Calculated properties

[r2SCAN-D4//ωB97X-D3(BJ)] gas-phase dissociative ionization e⁻ + InMe(OAc) → InMe + OAc⁺ (rearranged) + 2 e⁻ (remark: not checked against measurements): thermochemical threshold at 0 K = 10.82 eV
[r2SCAN-D4//ωB97X-D3(BJ)] gas-phase ion-pair formation e⁻ + SiMe2F(NHSiMe3) → SiMeF(NHSiMe3)⁺ + CH3⁻ + e⁻ (remark: not checked against measurements): thermochemical threshold at 0 K = 9.95 eV
[ωB97M-V//ωB97X-D3(BJ)] gas-phase DI process e⁻ + CF3CHFCHF2 → 2e⁻ + CF3CHF⁺ + CHF2, parent molecule: 1,1,1,2,3,3-hexafluoropropane: thermochemical threshold at 0 K = 13.46 eV
[PBE0-D3(BJ)//ωB97X-D3(BJ)] gas-phase negative ion formation via e⁻ + CHF2CHF → CHF2CF + H⁻, parent molecule: 1,2,2-trifluoroethyl radical (remark: not checked against measurements): thermochemical threshold at 0 K = 3.68 eV
[B2GP-PLYP-D3(BJ)//ωB97X-D3(BJ)] gas-phase dissociative electron attachment e⁻ + AsH(tBu) → As(tBu)⁻ + H (remark: not checked against measurements): thermochemical threshold at 0 K = 1.99 eV
[ωB97M-V//ωB97X-D3(BJ)] gas-phase dissociative ionization e⁻ + InMe(Me-amd) → In(Me-amd) + CH3⁺ + 2 e⁻, Me-amd: N,N'-dimethylacetamidinato (remark: not checked against measurements): thermochemical threshold at 0 K = 10.67 eV
[B2GP-PLYP-D3(BJ)//ωB97X-D3(BJ)] gas-phase dissociative electron attachment e⁻ + Zr(tBu)Cl3 → ZrCl3 + tBu⁻ (remark: not checked against measurements): thermochemical threshold at 0 K = 2.89 eV
[CCSD(T)//ωB97X-D3(BJ)] ion-pair dissociation of gaseous IrBr into Ir⁺ and Br⁻ by electron impact (remark: not checked against measurements; a ground state's spin is unsure): thermochemical threshold at 0 K = 8.40 eV
[r2SCAN-D4//ωB97X-D3(BJ)] dissociative attachment process e + GeOF2 → F + GeOF⁻ in the gas phase (remark: not checked against measurements): thermochemical threshold at 0 K = 1.29 eV
[B2GP-PLYP-D3(BJ)//ωB97X-D3(BJ)] gas-phase dissociative ionization e⁻ + NsBu2 → CH3CH2CH(CH3)N + CH3CHCH2CH3⁺ + 2 e⁻, parent molecule: di-sec-butylaminyl radical (remark: not checked against measurements): thermochemical threshold at 0 K = 10.27 eV
[ωB97M-V//ωB97X-D3(BJ)] gas-phase dissociative ionization e⁻ + AlH2(OtBu) → AlH2 + OtBu⁺ (rearranged) + 2 e⁻ (remark: not checked against measurements): thermochemical threshold at 0 K = 10.89 eV
[r2SCAN-D4//ωB97X-D3(BJ)] dissociative (e,2e) reaction of gas-phase AlOF2 leading to neutral AlF2 and the O⁺ ion (remark: not checked against measurements): thermochemical threshold at 0 K = 18.25 eV